First-principles data

amorphous SiO2 with 4.1 OH per 100 Å² of surface, Mo(CO)6 adsorbed on a full inhibitor layer of methanesulfonic acid (bound by MeSO3H + OH* → CH3SO3* + H2O; 3.4 per nm²), 1.45 nm² periodic slab, gas held at 10 Pa
functional: transition-state theory on r2SCAN+rVV10
remark: not checked against measurements; one patch of a glass that a learned potential made; the slab has a lower form; with estimated vibrations
log10 of the equilibrium fractional coverage by the intact molecule, ignoring reactions (250 °C): -7.3

amorphous Al2O3 with 7.2 OH per nm², bis(cyclopentadienyl)dihydridomolybdenum adsorbed on a full inhibitor layer of (dimethylamino)trimethylsilane (bound by SiMe3(NMe2) + H* → SiC3H9* + C2H7N; 2.7 per nm²), less one molecule per cell,, 1.11 nm² cell, gas at 10 Pa
functional: transition-state theory on optB88-vdW//r2SCAN+rVV10
remark: not checked against measurements; one patch of a glass that a learned potential made; the slab has a lower form; with estimated vibrations
log10 of the equilibrium fractional coverage by the intact molecule, ignoring reactions (250 °C): -3.5

amorphous Si3N4 film surface with NH2 and NH site densities of 4.3 and 4.3 nm⁻², respectively, bis(ethylcyclopentadienyl)ruthenium adsorbed on a full inhibitor layer of methanesulfonic acid (bound by MeSO3H + NH2* → CH3SO3* + NH3; 3.4 per nm²), 1.16 nm² periodic slab, gas held at 10 Pa
functional: transition-state theory on optB88-vdW//r2SCAN+rVV10
remark: not checked against measurements; one patch of a glass that a learned potential made; the slab has a lower form; with estimated vibrations
log10 of the equilibrium fractional coverage by the intact molecule, ignoring reactions (250 °C): -5.7

bare W(110) surface, bis(acetylacetonato)dioxomolybdenum adsorbed, 1.48 nm² periodic slab, gas held at 10 Pa
functional: transition-state theory on rev-vdW-DF2//r2SCAN+rVV10
remark: this method missed its lab check on desorption; the adsorbed molecule has a nearly broken bond
log10 of the equilibrium fractional coverage by the intact molecule, ignoring reactions (250 °C): 0.0

bare TiN(100) surface, bis(cyclopentadienyl)dihydridomolybdenum adsorbed on a full inhibitor layer of butanethiol (bound by BuSH → C4H9S* + ½ H2; 5.6 per nm²), less one molecule per cell,, 1.78 nm² periodic slab, gas held at 10 Pa
functional: transition-state theory on r2SCAN+rVV10
remark: not checked against measurements; the reference layer relaxed to a lower form; with estimated vibrations
log10 of the equilibrium fractional coverage by the intact molecule, ignoring reactions (250 °C): -9.1

bare Ru(0001) surface, diethyl sulfide adsorbed, 1.01 nm² periodic slab, gas held at 10 Pa
functional: transition-state theory on rev-vdW-DF2//r2SCAN+rVV10
remark: this method missed its lab check on desorption
log10 of the equilibrium fractional coverage by the intact molecule, ignoring reactions (250 °C): 0.0

amorphous HfO2 with 6.7 OH per 100 Å² of surface, HfCl4 adsorbed on a full inhibitor layer of CF3COOH (bound by CF3COOH + OH* → C2O2F3* + H2O; 4.2 per nm²), less one molecule per cell,, 1.19 nm² periodic slab, gas held at 10 Pa
functional: transition-state theory on rev-vdW-DF2//r2SCAN+rVV10
remark: not checked against measurements; one patch of a glass that a learned potential made; with estimated vibrations
log10 of the equilibrium fractional coverage by the intact molecule, ignoring reactions (250 °C): -9.2